Simulation summary

| compound | space group | case | method | remark | result |
|---|---|---|---|---|---|
| Co(CO) on Al/Co-terminated CoAl(110) with 5.5 preadsorbed AlCl per nm² | - | 0.91 nm² surface supercell | optB88-vdW//rev-vdW-DF2 | the same calculation in rev-vdW-DF2 missed its lab check on clean surfaces | E_form using solid Co and CH₄, H₂O and H₂ gases as references 1.03 eV; E_ads − E_ads(clean surface), positive if weaker -0.81 eV |
| elementary step CH₂CCH* → CHCCH* + H* at the Al/Ru-terminated (110) surface of RuAl | - | - | r2SCAN+rVV10//rev-vdW-DF2 | the same calculation in rev-vdW-DF2 missed its lab check; the slab's lower magnetic state isn't used | transition-state energy relative to the adsorbed reactant 0.68 eV |
| single Ge adatom on clean GaN(101̄0) | - | - | transition-state theory on PBEsol with r2SCAN+rVV10's prefactor | the same calculation in r2SCAN+rVV10 missed its lab check on barriers; the adatom is metastable, as it's lower once it enters or rearranges the surface | rate constant k_hop(25 °C) per path, easiest direction 31000 s⁻¹; rate constant k_hop(100 °C) per path, easiest direction 1.3e+06 s⁻¹; rate constant k_hop(250 °C) per path, easiest direction 9.7e+07 s⁻¹; rate constant k_hop(400 °C) per path, easiest direction 1.1e+09 s⁻¹ |
| baddeleyite-type HfO₂ | - | zirconium–niobium defect pair (Zr_Hf–Nb_Hf), charge 0, spin 1/2, about C1 symmetry, nucleus: O with 1 Nb at 2.04 Å, 1 Zr at 2.04 Å and 1 Hf at 2.14 Å, 2.04 Å from the atom with the most spin | PBEsol on HSE06 geometries | - | ¹⁷O Fermi contact term 4.31 MHz; ¹⁷O dipolar hyperfine coupling T (A∥ = a_iso + 2T) -3.25 MHz; atomic spin population (Voronoi partitioning) 0.035 electrons |
| amorphous phase of In-Ga-Zn-O with 3:2:1 cation stoichiometry | - | O atom (neighbours Ga at 1.90 Å (which has 4 O), In at 2.28 Å (5 O), In at 2.34 Å (6 O), In at 2.35 Å (5 O); 2.48 Å from the defect) at an O vacancy (charge 0; the missing O was bonded to 4 In; nearest metals In at 1.7 Å, In at 2.1 Å, In at 2.1 Å, In at 2.3 Å and Ga at 3.3 Å) | LAK with a full core hole on r2SCAN geometries | such values missed their lab check; a learned potential made the glass | chemical shift of the O K absorption edge onset vs. the same atom with the defect absent -0.47 eV; E_centroid(with defect) − E_centroid(without defect) for the same atom's O K-edge absorption -0.15 eV |
| (2×1)-reconstructed Ge(100) surface with each dimer atom capped by a single H | - | etch step (*Ge)GeBr3 → *GeBr + GeBr2(g) (GeBr2 leaving; once the site has reacted with 2 HBr), 1.28 nm² supercell | HSE06-D3(BJ)//r2SCAN+rVV10 | r2SCAN+rVV10 missed its lab check on barriers; the products lie above the transition state; the saddle covers only part of the step | kinetic barrier 0.71 eV; largest forward energy span between any two states of the reaction profile, including desorption 1.29 eV |
| β-Si₃N₄(0001) with 6.0 NH₂/nm² and 6.0 NH/nm² | - | band of the scissor of NH2 bonded to Hf (mixed with the scissor of NH2 bonded to Hf and Si; 3 modes per cell) at the reacting site before the step N-H* + N-Hf(NH2)3* → (N)2Hf(NH2)2* + NH3 (earlier: HfCl4 binds at N-H and loses Cl as HCl, then NH3 replaces the grafted group's Cl with NH2, releasing HCl (three times)), 1.5 nm² supercell | DFT-PBEsol | not checked against measurements | absolute IR intensity A per cell (E-field perpendicular to the surface) 12 km/mol |
| monoclinic ZrO₂ | #14 | molybdenum-for-zirconium substitution, charge -1, spin 3/2, about C1 symmetry, nucleus: O with 2 Zr at 2.04 to 2.12 Å and 1 Mo at 2.12 Å, 2.12 Å from the atom with the most spin | r2SCAN on HSE06 geometries | - | ¹⁷O C_Q -1.96 MHz; atomic spin population (Voronoi partitioning) 0.068 electrons |
| N-covered Rh(100) at a coverage of 13.9 N atoms/nm², starting from the clean surface | - | surface unit cell of 1.15 nm² | r2SCAN+rVV10 | a rebuilt layer, which a real surface needn't reach; its electronic state is in doubt; r2SCAN+rVV10's magnetism here may be an artefact; this method missed its lab check on level shifts | work function 5.50 eV; ΔΦ relative to the unmodified surface 0.29 eV |
| fluorinated α-Al2O3(0001), with 10.2 F per nm² | - | reaction Al(Me2amd)2* + F* → Al vacancy + AlF(Me2amd)2(g) (Me2amd = N,N'-dimethylacetamidinate) at a top Al atom (originally bonded to 3 F and 3 O), in a rebuilt form of the surface, 1.37 nm² cell | RPBE//r2SCAN+rVV10 | not checked against measurements; the surface has many rebuilt forms, and lower ones may exist | desorption energy (E_des) of the etch product 2.70 eV |
| AlCl₃* → AlCl₂* + Cl* on Sc-precovered Al/Sc-terminated Al₃Sc(111) (10.3 Sc/nm²) | - | 1.16 nm² surface supercell | rev-vdW-DF2 | this method missed its lab check on clean surfaces' barriers; the program warned about an electronic state; an adsorbed state may be short-lived; it may split as it lands; the surface itself rearranges | transition-state energy relative to the adsorbed reactant 0.19 eV |
| Rh substituting for one Ru atom at a depth of 0.3 Å in Ru(101̄1) | - | - | rev-vdW-DF2 | this method missed its lab check on pure metals | substitutional energy of Rh at the Ru site (μ_Rh and μ_Ru from the pure solids) -0.38 eV; E_segr from a like site at 4.4 Å depth to this site (negative if exothermic) -0.35 eV |
| the transition state of the gas-phase ligand exchange Pt(CH2CHCH2)2 + GeH4 → PtH(CH2CHCH2) + GeH3CH2CHCH2 | - | singlet path, step 1 of 2 | ωB97X-D3(BJ) | - | d(Ge–C) for the bond formed by the reaction 3.39 Å; Mayer bond order (MBO) of the Ge–C bond created during the reaction 0.03 |
| α-quartz SiO₂(101̄0) surface with 7.6 vicinal Si-OH groups per nm² | - | etch step (*O)2SiF2 + HF(g) + HF(g) → (*O)SiF3 + *OH + HF(g) (HF breaking the Si-O back bond, with a second HF as the proton's relay; once the site has reacted with 1 HF), 1.31 nm² supercell | transition-state theory on HSE06-D3(BJ)//r2SCAN+rVV10 with a ωB97M-V cluster correction | r2SCAN+rVV10 missed its lab check on barriers; a higher saddle may lie on the way | log10(k/s⁻¹) for barrier crossing from the adsorbed state at 25 °C -19.8; log10(k/s⁻¹) for barrier crossing from the adsorbed state at 250 °C -6.7; log10(k/s⁻¹) for barrier crossing from the adsorbed state at 600 °C 0.2 |
| 4H-SiC(0001) slab whose top Si atoms each carry one OH | - | ordered monolayer of the silanetriol C7H10O3Si (O-H* + R-Si(OH)3 → O-Si(OH)2R* + H2O, R = benzyl), 2-molecule cell, 3.49 molecules/nm² | rev-vdW-DF2 | this kind of calculation missed its lab check; on the hexagonally stacked one of this polytype's two terraces; the silanes aren't cross-linked | coating thickness t (highest atom of the surface before coating to highest atom of the monolayer, H ignored) 6.7 Å |
| gas-phase ligand exchange between MoH(O)₂Br and BH₃ to form MoH₂(O)₂ and BH₂Br | - | - | collision-limit rate theory on PW6B95-D3(BJ)//ωB97X-D3(BJ) | not checked against measurements; no saddle was found, and the real rate may be far lower; the pair may be trapped as a complex | upper bound on log10(k_∞/cm³ molecule⁻¹ s⁻¹) at 100 °C -18.4; upper bound on log10(k_∞/cm³ molecule⁻¹ s⁻¹) at 200 °C -16.4; upper bound on log10(k_∞/cm³ molecule⁻¹ s⁻¹) at 300 °C -15.1; upper bound on log10(k_∞/cm³ molecule⁻¹ s⁻¹) at 400 °C -14.2 |
| indium zinc oxide (amorphous, 2 In per 1 Zn) | - | Zn atom (neighbours O at 1.93, 2.04 and 2.11 Å; H at 1.70 Å; nearest metal Zn at 2.73 Å; 1.7 Å from the defect) at an O vacancy holding one H (charge +1; as H on metal; the missing O was bonded to 1 In and 2 Zn; nearest metals Zn at 1.9 Å, In at 1.9 Å, Zn at 2.4 Å, In at 3.4 Å and In at 3.5 Å) | LAK on r2SCAN geometries | such values missed their lab check; a learned potential made the glass | ⁶⁷Zn quadrupole coupling constant (C_Q) 20.2 MHz; electric field gradient asymmetry parameter 0.62 |
| amorphous phase of In-Ga-Zn-O with 1:3:6 cation stoichiometry | - | O atom (bonded to 1 In and 2 Zn at 1.84 to 2.05 Å), quenched sample no. 8, free of defects | r2SCAN with semicore states | such values missed their lab check; a learned potential made the glass | ¹⁷O quadrupole coupling constant (C_Q) 5.15 MHz |
| rutile GeO₂ | #136 | osmium-for-germanium substitution, charge +1, spin 3/2, about D2h symmetry, nucleus: O with 3 Ge at 1.88 to 1.91 Å, 3.45 Å from the atom with the most spin, mean of 4 alike | DD-PBE0 on HSE06 geometries | the ground state is unsure | ¹⁷O Fermi contact term -2.75 MHz; ¹⁷O dipolar hyperfine coupling T (A∥ = a_iso + 2T) -0.51 MHz; ¹⁷O C_Q 8.16 MHz; atomic spin population (Voronoi partitioning) 0.010 electrons |
| amorphous phase of In-Ga-Zn-O with 2:3:1 cation stoichiometry | - | Ga atom (bonded to 4 O; to 5 O without the defect; 3.06 Å from the defect) at interstitial H (charge -1; as a hydroxyl; nearest metals Ga at 2.3 Å, Zn at 2.5 Å, In at 2.6 Å, Ga at 3.1 Å and In at 3.1 Å) | DFT-r2SCAN | not checked against measurements; a learned potential made the glass; metals trap two of the electrons, and in HSE06 such forms are almost never as stable as charge +1; includes a lasting rearrangement of the glass; without the cell's charged background, about 0.2 eV higher per unit of positive charge; with the core hole its sign may differ | Ga 1s BE shift (initial state only) vs. mean Ga BE of the defect-free film -0.09 eV; initial-state ΔBE(Ga 1s) vs. the same atom without the defect -0.25 eV |
| indium gallium oxide (amorphous, 1 In per 5 Ga) | - | O atom (bonded to 1 In and 2 Ga at 1.81 to 2.31 Å), quenched sample no. 6, free of defects | LAK on r2SCAN geometries | such values missed their lab check; a learned potential made the glass | ¹⁷O quadrupole coupling constant (C_Q) 4.63 MHz |
| gallium zinc oxide (amorphous, 2 Ga per 1 Zn) | - | O atom (bonded to 2 Ga and 1 Zn; 3.57 Å from the defect) at an O vacancy holding two H (charge 0; as two H on metals; the missing O was bonded to 2 Ga and 2 Zn; nearest metals Zn at 1.7 Å, Ga at 2.0 Å, Ga at 2.2 Å, Zn at 2.4 Å and Zn at 3.5 Å) | LAK on r2SCAN geometries | such values missed their lab check; a learned potential made the glass | ¹⁷O quadrupole coupling constant (C_Q) 4.73 MHz |
| zinc-blende SiGe | - | sulfur-for-silicon substitution, an ordered alloy, charge +1, spin 1/2, about Td symmetry, nucleus: S with 4 Ge at 2.51 Å, part of the defect, 2.51 Å from the atom with the most spin | DFT-HSE06 | the isotropic part lacks core polarization | smallest-magnitude principal value of the ³³S hyperfine tensor 374 MHz; intermediate-magnitude principal value of the ³³S hyperfine tensor 374 MHz; largest-magnitude principal value of the ³³S hyperfine tensor 374 MHz |
| clean Ni(111) single-crystal surface | - | ordered monolayer of the phosphonic acid C12H24F3O3P (R-PO(OH)2 → RPO3H* + ½ H2, R = 12,12,12-trifluorododecyl), 1-molecule cell, 3.85 molecules/nm² | r2SCAN+rVV10 on rev-vdW-DF2 geometries | this kind of calculation missed its lab check; such changes were mostly too negative | WF shift vs. uncoated substrate 0.35 eV |
| GaAs | - | tellurium–nitrogen defect pair (Te_As–N_As), charge +1, atom: Te with 4 Ga at 2.67 to 2.74 Å, part of the defect | HSE06 ΔSCF on r2SCAN geometries | such values missed their lab check, which had only other elements; one k-point can split like atoms by about 0.3 eV | Te 3d BE shift referenced to the tellurium-on-arsenic defect with charge +1 -0.05 eV |
| Mo(CH₂CHCHCH₂)₃ on Mo(110) with 9.1 preadsorbed NH per nm² | - | 1.75 nm² surface supercell | rev-vdW-DF2 | this method missed its lab check on clean surfaces; an adsorbed state may be short-lived; the layer has a lower arrangement that the search missed; the clean surface was searched harder than the layer; it binds differently on the clean surface | E_ads − E_ads(clean surface), positive if weaker 5.19 eV |
| bare Al(111) | - | Cl atom (bonded to Al of the surface) of the adsorbed product of the step TiCl4 → TiCl3* + Cl*, coverage 0.91 per nm² | r2SCAN on r2SCAN+rVV10 geometries | the product may have lower forms | Bader effective charge of chlorine in the ground state -0.82 e; Bader charge on core-ionised Cl, counting the hole's positive charge -0.10 e; adsorbate's uptake of Bader electrons in response to core ionisation (overstates the charge transfer) 0.42 |
| gas-phase reaction Hf(CH3)2Cp2 + Si(OH)3(Si(OH)3) → Hf(Si(OH)3)(CH3)2Cp + Si(OH)3(cyclo[CHCHCHCHCH]) | - | second reactant: a molecular model of an oxygen vacancy, which is an Si-Si bond; surface modeled: silica | transition-state theory with Eckart tunneling on PBE0-D3(BJ)//ωB97X-D3(BJ) | not checked against measurements; another of the model's groups binds in the highest saddle, which may lie too low; part of the path wasn't followed, so the barrier may be higher; a far lower saddle may exist | log₁₀[k_∞(100 °C)/(cm³ molec⁻¹ s⁻¹)] -35.1; log₁₀[k_∞(200 °C)/(cm³ molec⁻¹ s⁻¹)] -31.4; log₁₀[k_∞(300 °C)/(cm³ molec⁻¹ s⁻¹)] -29.0; log₁₀[k_∞(400 °C)/(cm³ molec⁻¹ s⁻¹)] -27.3 |
| fluorinated anatase TiO₂(101) with 5.2 terminal and 5.2 bridging F per nm² | - | etch step *TiF + HF(g) → *TiF-F + H (on 1 O), where F is shared with Ti (HF splitting its H-F bond), at a site with one Ti that starts bonded to O at 1.86, O at 1.93, O at 1.93, O at 1.96, O at 2.00 and F at 1.98 Å, 1.16 nm² cell | transition-state theory on HSE06-D3(BJ)//r2SCAN+rVV10 | not checked against measurements | log10 of the elementary-step rate per free surface site in s⁻¹ from the gas at p = 1 Torr and T = 25 °C -25.4; log10 of the elementary-step rate per free surface site in s⁻¹ from the gas at p = 1 Torr and T = 250 °C -13.6; log10 of the elementary-step rate per free surface site in s⁻¹ from the gas at p = 1 Torr and T = 600 °C -7.2; log10(k/s⁻¹) for barrier crossing from the adsorbed state at 25 °C -18.8; log10(k/s⁻¹) for barrier crossing from the adsorbed state at 250 °C -5.9 |
| monolayer of MoS2 | - | one impact of a neutral 25 eV F atom, incident along the normal, on a line that passes 1.44 Å from S at the top and 1.89 Å from S at the top, slab at 0 K, depths below the host's highest atom, negative above it | r2SCAN molecular dynamics | one trajectory, not a mean | potential energy change at 25.6 fs 5.25 eV; potential energy change at 34.8 fs 4.85 eV; potential energy change at 45.3 fs 7.10 eV; potential energy change at 60.6 fs 6.51 eV; potential energy change at 70.8 fs 7.27 eV; potential energy change at 112.2 fs 4.83 eV |
| cyclo-CH(SiI₃)CHCHCHCH_ads at the Si/Ti-terminated Ti₅Si₃(0001) surface | - | - | rev-vdW-DF2 | the program warned about an electronic state; some starts fell apart, so it may be short-lived | shortest adsorbate-to-substrate C–Ti bond distance 2.12 Å; shortest adsorbate-to-substrate H–Ti bond distance 1.97 Å; shortest adsorbate-to-substrate C–Si bond distance 2.31 Å; longest I-Si bond length in the adsorbate 2.46 Å; d_Si–C of the adsorbed species 1.91 Å; d_C–H of the adsorbed species 1.15 Å |
| a regular Ge-Ge bond near the interface of nitrided GeO2 on Ge(001) | - | 1.1 Å into the Ge from interface 2, total charge 0, reaction: among the atoms of Ge-Ge + NH3, a step that breaks Ge-N, Ge-Ge and N-H and forms Ge-H, Ge-H, Ge-O and Ge-N | DFT-HSE06 | one path at one site in one model; an end point may not be fully relaxed; the path dips below its start; not checked against measurements | ΔE = E_final − E_initial 0.92 eV |